compound & space group & case & theory & result \\
\hline
LiIn$_2$AsS$_2$(100) surface & I$\bar{4}$m2 & - & DFT-r2SCAN & surface energy per unit area 0.6 J m-2 \\
Pb$_2$Se$_{11}$ & P2$_1$ & - & r2SCAN+rVV10 & heat of formation -0.2 eV atom⁻¹ \\
Sb5Te4 & P-3m1 & - & r2SCAN+D4 & theoretical density 6.59 g/cm^3; energy above the lowest-energy combination of other phases 64 meV atom⁻¹; D(E$_F$) 0.43 per eV per atom \\
NaLaFe$_6$Pd$_2$Sb$_{24}$ & R$\bar{3}$ & - & DFT-PBEsol & bulk modulus 96 GPa \\
YTiSbO$_6$ & P312 & - & DFT-r2SCAN & V/N 12 Å³ per atom \\
Be$_{19}$CrO$_{20}$ & P$\bar{3}$m1 & - & r2SCAN+U & maximum local magnetic moment 2.91 Bohr magnetons; saturation magnetization 0.00 T; magnitude of the spin polarization at the Fermi level 0.00 %; magnetic energy difference ΔE = E$_{other}$ − E$_{FM}$ (lowest-energy other order) -352 meV per magnetic atom \\
Mg$_2$NiGa(111) surface & F$\bar{4}$3m & spin-unpolarized & DFT-r2SCAN & surface energy per unit area 0.9 J m-2 \\
CdMnO3 & Pnma & (001) surface & r2SCAN+U & surface energy per unit area 1.2 J m-2 \\
PbTeO3 & P41 & - & DD-RSH-CAM with spin-orbit coupling & computed difference between the lowest direct and fundamental band gaps (E$_{dir}$ − E$_g$) in DD-RSH-CAM 0.29 eV \\
NaBeP & P6$_3$/mmc & - & HSE06+D3 & computed E$_g$^dir 2.88 eV; theoretical density 2.19 g/cm^3 \\
AuIn$_3$Te$_5$ & C222 & - & r2SCAN+rVV10 & total magnetic moment per atom 0.0 μB/atom \\
Y2AlTeSeBr3Cl2 & C2 & - & r2SCAN with the gap of HSE06, with independent particles & Im(ñ) of the film at 193 nm 1.15; film refractive index at 193 nm 2.19 \\
RbBiO$_3$ & R$\bar{3}$ & - & DFT-r2SCAN & V/N 18 Å³ per atom \\
Ga$_2$SbTe & P$\bar{3}$m1 & - & r2SCAN+rVV10 & total magnetic moment per atom 0.0 μB/atom \\
HfPdGe & F-43m & - & DFT-r2SCAN & bulk modulus 149 GPa \\
Rh$_2$Zn$_3$ & I4/mmm & - & DFT-r2SCAN & total magnetic moment per atom 0.0 μB/atom \\